Calculated properties

Q: What does HSE give for C30H28CuN8O6S2 [P-1]?
A: The calculated VBM–CBM gap is 2.70 eV.